Simulation summary

polar orthorhombic (Pca21) Hf0.5Zr0.5O2 with Ca on 3.12% of the cation sites and compensating vacancies on 1.56% of the O sites ((111) film at -2% biaxial strain, one quasi-random Zr16Hf15CaO63 cell, lowest unconstrained path found for polarization reversal in 32 formula units) was studied in DFT (LDA) (remark: not checked against measurements), where its ΔEsw (switching barrier) equals 30.0 meV per formula unit. Within DFT (LDA), polar orthorhombic (Pca21) HfO2 with Al on 6.25% of the cation sites and Nb on 6.25% of the cation sites (stress-free, one quasi-random Hf28Al2Nb2O64 cell, uniform polarization reversal through the tetragonal structure) (remark: not checked against measurements; the tetragonal structure is distorted) is found to have a ΔEsw (switching barrier) of 55.7 meV per formula unit, an E_reversed − E_initial (dopants fixed in place) of 3.3 meV per formula unit and a half the switched polarization along c of 53.3 μC cm⁻². Within HSE06 on r2SCAN+rVV10 geometries, o-Hf0.5Zr0.5O2 (Pca2₁, polar) with 1.56% of O sites vacant and uncompensated (fully relaxed, one Hf16Zr16O63 SQS, uniform switching through the tetragonal P4_2/nmc structure) (remark: not checked against measurements) is found to have a ΔEsw (switching barrier) of 58.1 meV per formula unit. Within HSE06 on r2SCAN+rVV10 geometries, Lu-substituted wurtzite AlN (50% cation-site substitution) (zero pressure, single Al24Lu24N48 SQS realization, lowest switching path found with all atoms free to move independently, 48 f.u.) (remark: not checked against measurements) is found to have a ΔEsw (switching barrier) of 39.4 meV per formula unit. Be-substituted wurtzite ZnO (33.3% cation-site substitution) (cell relaxed to zero stress, single Zn32Be16O48 SQS, all units switched together via the layered hexagonal phase) was studied in DFT-PBEsol (remark: not checked against measurements), where its ΔEsw (switching barrier) equals 207.3 meV per formula unit, its E_reversed − E_initial (dopants fixed in place) equals -0.9 meV per formula unit and its half the switched polarization along c equals 95.9 μC cm⁻². Within DFT (LDA), the polar Pca2₁ phase of HfO2 with 3.12 cat.% Mg and compensating vacancies on 1.56% of O sites (Hf31MgO63 SQS (one configuration), (001) film strained biaxially by 0%, collective polarization reversal, anions crossing the cation planes, Pbcm-mediated) (remark: not checked against measurements) is found to have a ΔEsw (switching barrier) of 161.1 meV per formula unit, an E_reversed − E_initial (dopants fixed in place) of -0.1 meV per formula unit and a half the switched polarization along c of 66.3 μC cm⁻². Ce-doped ZrO2 in the polar Pca2₁ phase, 12.5% of cation sites, with the dopants aggregated on neighbouring sites (polarization flipped uniformly in a stress-free Zr28Ce4O64 cell, polar layers and nonpolar spacers trading roles) was studied in DFT (LDA) (remark: not checked against measurements), where its ΔEsw (switching barrier) equals 14.8 meV per formula unit, its E_reversed − E_initial (dopants fixed in place) equals 6.6 meV per formula unit and its half the switched polarization along c equals 46.0 μC cm⁻². Within DFT-PBEsol, B-substituted wurtzite GaN (8.33% cation-site substitution) ((0001) film, equibiaxial strain +2%, one SQS realization (Ga44B4N48), lowest unconstrained path found for polarization switching in 48 f.u.) (remark: not checked against measurements) is found to have a ΔEsw (switching barrier) of 99.9 meV per formula unit.